Simulation summary

Within r2SCAN meta-GGA, rhombohedral Mg3 N2 [R-3c] (300 K) is found to have a median mean free path of heat carriers of 40 nm, a κ-weighted median phonon speed of 5.0 km/s and a thermal-conductivity-weighted median phonon lifetime of 6.7 ps. monoclinic Ba2 H10 Mg3 [C2/m] (600 K) was studied in r2SCAN meta-GGA, where its median mean free path of heat carriers equals 22 nm, its κ-weighted median phonon speed equals 2.8 km/s and its thermal-conductivity-weighted median phonon lifetime equals 7.8 ps. Within r2SCAN meta-GGA, CdSnF6 [R-3] (at 300 K) is found to have a median mean free path of heat carriers of 10 nm, a κ-weighted median phonon speed of 2.3 km/s and a thermal-conductivity-weighted median phonon lifetime of 4.6 ps. orthorhombic Al1 Cr1 Mg1 S4 [Imma] (300 K) was studied in r2SCAN meta-GGA, where its median mean free path of heat carriers equals 100 nm, its κ-weighted median phonon speed equals 3.7 km/s and its thermal-conductivity-weighted median phonon lifetime equals 24 ps. Within r²SCAN+rVV10, hexagonal Mo3 S4 Te4 W1 [P-6m2] (600 K) is found to have a median mean free path of heat carriers of 81 nm, a κ-weighted median phonon speed of 2.7 km/s and a thermal-conductivity-weighted median phonon lifetime of 20 ps. wadeite-type Rb2SnSi3O9 (600 K) was studied in r2SCAN meta-GGA, where its median mean free path of heat carriers equals 12 nm, its κ-weighted median phonon speed equals 3.0 km/s and its thermal-conductivity-weighted median phonon lifetime equals 3.2 ps. Within r2SCAN meta-GGA, trigonal Ag1 Cu1 F6 [P312] (600 K) is found to have a median mean free path of heat carriers of 15 nm, a κ-weighted median phonon speed of 2.7 km/s and a thermal-conductivity-weighted median phonon lifetime of 5.0 ps. orthorhombic Ge2 O5 Sr1 [Cmce] (600 K) was studied in r2SCAN meta-GGA, where its median mean free path of heat carriers equals 2.1 nm, its κ-weighted median phonon speed equals 2.6 km/s and its thermal-conductivity-weighted median phonon lifetime equals 0.93 ps. Within r2SCAN meta-GGA, orthorhombic O5 Si2 Sr1 [Cmce] (600 K) is found to have a median mean free path of heat carriers of 6.5 nm, a κ-weighted median phonon speed of 3.6 km/s and a thermal-conductivity-weighted median phonon lifetime of 2.0 ps. Within r2SCAN meta-GGA, BaCoOS [Cmcm] (at 600 K) is found to have a median mean free path of heat carriers of 11 nm, a κ-weighted median phonon speed of 2.3 km/s and a thermal-conductivity-weighted median phonon lifetime of 4.4 ps. orthorhombic P2 S3 [Pmn21] (600 K) was studied in r²SCAN+rVV10, where its median mean free path of heat carriers equals 6.7 nm, its κ-weighted median phonon speed equals 2.5 km/s and its thermal-conductivity-weighted median phonon lifetime equals 2.5 ps. marcasite-type RuTe2 (300 K) was studied in r2SCAN meta-GGA, where its median mean free path of heat carriers equals 72 nm, its κ-weighted median phonon speed equals 2.5 km/s and its thermal-conductivity-weighted median phonon lifetime equals 29 ps.